Calculations on the (100) Zr3Al surface (#139) with r²SCAN yield an E_vac − E_F of 3.75 eV.

Calculations on the (001) Hf9Pd4Au surface (#123) with r²SCAN yield an E_vac − E_F of 4.65 eV.

With r²SCAN, we obtain for the (105) surface of YNi3P3 (I4/mmm) (no spin) an E_vac − E_F of 4.46 eV.

With r²SCAN, we obtain for the (113) Pt5InSi surface (#123) an E_vac − E_F of 5.02 eV.

Calculations on the (021) Pd6Au3H surface (#59) with r²SCAN yield an E_vac − E_F of 5.23 eV.

Calculations on the (2-13) Ru5ZnAl7 surface (#2) with r²SCAN yield an E_vac − E_F of 4.76 eV.

With r²SCAN, we obtain for the (20-21) surface of CoNi2 (P63/mmc) an E_vac − E_F of 4.82 eV.

Calculations on the (110) FeIrGaGe surface (#216) with r²SCAN yield an E_vac − E_F of 4.63 eV.

Calculations on the (11-2) Sc5ZrN4 surface (#10) with r²SCAN+rVV10 yield an E_vac − E_F of 2.66 eV.

Calculations on the (011) Pt6Cu5As surface (#71) with r²SCAN yield an E_vac − E_F of 4.94 eV.

Calculations on the (110) Heusler Rh2MnPb surface with r²SCAN yield an E_vac − E_F of 4.43 eV.

Calculations on the (221) NiRh3 surface (#221) with r²SCAN yield an E_vac − E_F of 4.74 eV.

Calculations on the (0001) Sc7Ta8N16 surface (#166) with r²SCAN yield an E_vac − E_F of 6.22 eV.

Calculations on the (100) La5ON4 surface (#87) with PBEsol yield an E_vac − E_F of 1.75 eV.

With r²SCAN, we obtain for the (211) NiCd4 surface (#229) (spin polarisation off) an E_vac − E_F of 4.10 eV.

With r²SCAN+rVV10, we obtain for the (0001) Cu3Sn surface (#194) an E_vac − E_F of 4.71 eV.

With r²SCAN, we obtain for the (001) HfIn surface (#63) an E_vac − E_F of 3.99 eV.

Calculations on the (10-1) FeRuIrGe surface (#11) with r²SCAN yield an E_vac − E_F of 4.81 eV.

With r²SCAN, we obtain for the (331) cubic Laves phase NbCo2 surface an E_vac − E_F of 4.11 eV.

Calculations on the (01-18) Ni4Zn2AlGe surface (#166) (spin polarisation off) with r²SCAN yield an E_vac − E_F of 4.85 eV.

Calculations on the (010) Zr4Si5Se surface (#63) with r²SCAN yield an E_vac − E_F of 4.92 eV.

With r²SCAN, we obtain for the (010) Mn3FeGe2 surface (#72) an E_vac − E_F of 4.14 eV.

With r²SCAN+rVV10, we obtain for the (100) La3RhC4 surface (#12) an E_vac − E_F of 2.64 eV.

Calculations on the (151) ZrAlSi surface (#63) with r²SCAN yield an E_vac − E_F of 3.84 eV.